Simulation summary

Calculations on the reaction MoO2(acac)2 → MoO(acac)2* + O* (MoO2(acac)2 = bis(acetylacetonato)dioxomolybdenum) on clean tungsten (110) surface (surface cell area 1.48 nm²) with RPBE//r²SCAN+rVV10 (remark: r2SCAN+rVV10 missed its lab check on barriers; a higher saddle may lie on the way; other bonds change too; the adsorbed molecule has a nearly broken bond; the saddle may be that of another motion) yield an activation barrier relative to the adsorbed state of 0.03 eV.
With a collision-limit estimate on ωB97M-V//PBE0-D3(BJ), we obtain for the gas-phase reaction SiBr(NMe2)3 → SiBr(NMe2)2 + NMe2 (remark: not checked against measurements) a common logarithm of an upper bound on the high-pressure-limit rate constant in s⁻¹ at 200 °C of -25.5, a common logarithm of an upper bound on the high-pressure-limit rate constant in s⁻¹ at 300 °C of -17.6 and a common logarithm of an upper bound on the high-pressure-limit rate constant in s⁻¹ at 400 °C of -12.0.
Calculations on Mo(NH)(OH)* rearrangement to Mo(H2O)N* over Mo/N-terminated β-Mo2N(001) with RPBE//rev-vdW-DF2 yield a barrier height from the adsorbed reactant to the transition state of 2.03 eV.
With ωB97M-V//ωB97X-D3(BJ), we obtain for the reaction CHBr(g) + e⁻ → CBr⁺(g) + H(g) + 2e⁻ (remark: a ground state's spin is unsure) a thermochemical threshold at 0 K of 12.14 eV.
Calculations on the reaction O-Sn(NMe2)3* + H → O-Sn(NMe2)2(NMeCH2)* + H2 (hydrogen abstraction by a radical; following O-H* + Sn(NMe2)4 → O-Sn(NMe2)3* + HNMe2; the grafted Sn is bonded to one O of the surface) on alpha-cristobalite SiO2 (101) surface, single silanol coverage 4.9 /nm² (1.63 nm² supercell) with rev-vdW-DF2//r²SCAN+rVV10 (remark: not checked against measurements) yield a reactant adsorption energy (negative if bound) of -0.18 eV, a reaction energy ΔE, separated reactants → separated products of -0.76 eV, an energy of the adsorbed products relative to the separated reactants, before desorption of -0.79 eV and a product desorption energy of 0.03 eV.
With a collision-limit estimate on r²SCAN-D4//PBE0-D3(BJ), we obtain for the gas-phase reaction Te(OiPr)2 → Te(OiPr) + OiPr (remark: not checked against measurements) a common logarithm of an upper bound on the high-pressure-limit rate constant in s⁻¹ at 200 °C of -4.6, a common logarithm of an upper bound on the high-pressure-limit rate constant in s⁻¹ at 300 °C of -0.3 and a common logarithm of an upper bound on the high-pressure-limit rate constant in s⁻¹ at 400 °C of 2.8.
Calculations on a vanadium interstitial in diamond cubic Si (charge +1, spin 2, about D2d symmetry, nucleus: Si with 4 Si at 2.33 to 2.41 Å and 1 V at 2.48 Å, 2.48 Å from the atom with the most spin, mean of 4 alike) with HSE (remark: the ground state is unsure) yield a ∫(ρ↑ − ρ↓) dV over the atom's Voronoi cell of 0.087 electrons, a Ns↑ − Ns↓ in the atom's PAW sphere of -0.005 electrons, a local p-channel spin population (PAW-sphere projection) of 0.006 electrons and an atomic d spin population ρd (PAW sphere) of 0.013 electrons.
With HSE06-D3(BJ) on r²SCAN+rVV10 geometries, we obtain for a bilayer of WSSe (S-W-Se from the bottom) on WSe2 sliding from AbA BaB to AbA CbC stacking (sites lettered from the bottom, anions in capitals, strained to a common lattice) (remark: not checked against measurements) an electrostatic potential step change (top − bottom, in vacuum) of -9.6 mV and a switchable 2D polarization (half the absolute change in out-of-plane dipole moment per unit area) of 0.043 pC/m.
Calculations on the gas-phase reaction InH2(NEtMe) → InH(NEtMe) + H with r²SCAN-D4//PBE0-D3(BJ) (remark: not checked against measurements) yield a BDE_298 of 287.4 kJ mol⁻¹.
Calculations on an O atom (bonded to 3 Ga at 1.85 to 1.93 Å) in amorphous In-Ga-Zn oxide (In:Ga:Zn = 1:4:1) (defect-free, quenched sample 2) with HSE06 on r²SCAN geometries (remark: such values missed their lab check; a learned potential made the glass) yield a ¹⁷O NMR quadrupolar coupling parameter C_Q of 4.58 MHz.
Calculations on an unsupported (001) nanosheet comprising 6 cationic layers of orthorhombic Pca21-Hf0.5Zr0.5O2 (polar axis c, Hf and Zr in alternate planes, at -1.5% biaxial strain, with 1 × (OH⁻ added on the positive face and H⁺ added on the negative face) per 26 Å² cell) with r²SCAN+rVV10 (remark: not checked against measurements; sensitive to the arrangement of H; the k-mesh can miss a band edge) yield a bulk-based EA of the positively polarized surface of 2.19 eV and a bulk-referenced electron affinity (negative polarization face) of 2.63 eV.
Calculations on gaseous Ge(allyl)Me3 (name: (allyl)trimethylgermane) with PBE0-D3(BJ)//ωB97X-D3(BJ) (remark: not checked against measurements) yield a vertical ionization potential of 8.54 eV and an adiabatic ionization energy of 7.80 eV.
Calculations on the reaction Si-O + HCl → Si-Cl + H-O of one molecule with one Si-O bond in amorphous organosilicate dielectric (SiCOH) averaging 0.33 methyl groups per silicon atom (simulated as Si30C10O55H30) (before reaction, with the molecule sitting by one 1.65 Å bond chosen for a low TS, where the attacked Si has bonds to 3 O and 1 C, and the leaving O to 2 Si with a bond angle of 122°) with r²SCAN+rVV10 (remark: the glass is a bond-switching model) yield a partial charge of the attacked silicon from Bader analysis of 3.15 e, a QTAIM charge of the leaving O atom of -1.62 e, a Bader effective charge of the Cl atom originating from the molecule of -0.36 e and a net Bader charge on the transferring H of 0.34 e.
Calculations on Gd-Nb co-doped m-HfO2 (P21/c), 3.12 cat% Gd and 3.12 cat% Nb (zero stress, one Hf30GdNbO64 special quasirandom structure (SQS)) with GGA-PBEsol (remark: not checked against measurements) yield an orientationally averaged ε∞ of 5.01.
Calculations on Li on Zn's site next to a vacancy of Zn in wurtzite ZnO (space group P63mc) (in the lowest form on its migration path) with HSE (remark: the pair may not be bound; a rival form or path lies close; not checked against measurements) yield a minimum principal component of the elastic dipole tensor, charge state -3, Fermi level at the valence band maximum (positive for expansion) of 0.5 eV, a P2 (principal elastic dipole components ordered P1 ≤ P2 ≤ P3, positive = expansive), q = -3, EF = E_VBM of 0.7 eV and a P1 in the -3 charge state for EF = Ev (elastic dipole principal values ordered P1 ≥ P2 ≥ P3, positive for dilatation of the crystal) of 1.2 eV.
Calculations on O2 as a molecular interstitial in an amorphous oxide with cation composition In:Zn = 1:5 (charge -1, as a superoxide ion, with O bonded to Zn at 2.13 Å, In at 2.60 Å, and O bonded to Zn at 2.08 Å) with r²SCAN (remark: a learned potential made the glass) yield a length of the O-O bond of 1.332 Å, a highest defect-mode frequency in the harmonic, fixed-host approximation of 1126 cm⁻¹ and an avg. Bader charge per atom of that O of -0.42 e.
Calculations on polar orthorhombic HfO2 whose cation sites are 6.25% Gd and 3.12% Ti, with 1.56% of the O sites vacant to compensate (mechanically free, single Hf29Gd2TiO63 SQS, monodomain, long axis as 1, polarization as 3, sign of P taken from the fluorite reference) with LDA (remark: not checked against measurements) yield a stress-form piezoelectric constant (e33) of -1.20 C/m², a stress-form piezoelectric constant (e31) of -0.99 C/m², a stress-form piezoelectric constant (e32) of -1.16 C/m², a stress-form piezoelectric constant (e15) of -0.07 C/m² and a stress-form piezoelectric constant (e24) of 0.78 C/m².
With rev-vdW-DF2, we obtain for CH3CHNCH3* on Al/Rh-terminated RhAl(110) a closest C(ads)–Rh(surf) contact of 2.16 Å, a closest N(ads)–Al(surf) contact of 1.93 Å, a closest N(ads)–Rh(surf) contact of 2.24 Å, a d(C–C) in the adsorbate of 1.52 Å and a length of the longest C-N bond within the adsorbed species of 1.47 Å.
Calculations on CH2CCHC adsorbed on Ir(111) with an O precoverage of 3.9 nm⁻² (supercell area of 1.03 nm²) with rev-vdW-DF2 yield a sum of net atomic Bader charges over the adsorbate of -0.47 e, an adsorption-induced work function shift Δφ of -0.65 eV and a highest-frequency harmonic mode of the adsorbate of 3043 cm⁻¹.
Calculations on a parallel bilayer of SnS2 on H-MoTe2 in AbA CaB stacking (bottom-up stacking notation, uppercase anions, strained into a commensurate 1×1 cell) with HSE06-D3(BJ) on r²SCAN+rVV10 geometries (remark: not checked against measurements; sensitive to the layer spacing, which this method didn't relax) yield a ΔE relative to AbA BcA stacking of 36.88 meV per unit cell.
With transition-state theory on PBE0-D3(BJ), we obtain for the gas-phase reaction B(tBu)Cl2 → BHCl2 + Me2C=CH2 (remark: not checked against measurements) a log10 of the high-pressure-limit unimolecular rate constant k∞ in s⁻¹ at 200 °C of -5.4, a log10 of the high-pressure-limit unimolecular rate constant k∞ in s⁻¹ at 300 °C of -2.3 and a log10 of the high-pressure-limit unimolecular rate constant k∞ in s⁻¹ at 400 °C of -0.1.
Calculations on the Σ25 (430)[001] symmetric tilt grain boundary in fcc Au with r²SCAN + Landauer transport (remark: this method missed its lab check; may depend on the cell's size) yield a specific resistance (resistance × area) of 0.125 fΩ m², a mean probability of electron backscattering at the interface of 10.1 % and a Landauer conductance divided by cross-sectional area of 0.8082 ×10¹⁵ S/m².
Calculations on the gas-phase reaction Cu(hfac)2(NHMe2) → Cu(hfac)2 + HNMe2 (hfac: hexafluoroacetylacetonato) with ωB97M-V//PBE0-D3(BJ) (remark: this method missed its lab check) yield a BDE_298 of 85.4 kJ mol⁻¹, a ΔG_rxn at 298 K and 1 bar of 38 kJ mol⁻¹, a ΔG_rxn at 500 K and 1 bar of 5 kJ mol⁻¹ and a ΔG_rxn at 700 K and 1 bar of -29 kJ mol⁻¹.
Calculations on a vacancy of In next to interstitial H in zinc-blende InP (space group F-43m) (in its lowest form at each charge) with HSE yield a V_rel (q = -2, EF = VBM) of -12.8 Å3, a relaxation volume for q = -2, EF at the CBM of -41.2 Å3, a dΔE_f/dε for (001) in-plane biaxial strain (positive in tension), q = -2, εF = 0 at the VBM of 52 meV/%, a strain derivative of the defect formation energy for uniaxial stress along [110] (tensile strain positive), charge state -2, EF at the VBM, minimum over defect orientations of 19 meV/% and a formation energy change per unit tensile strain under [110] uniaxial stress, highest value over orientations, q = -2, EF at the valence band maximum of 32 meV/%.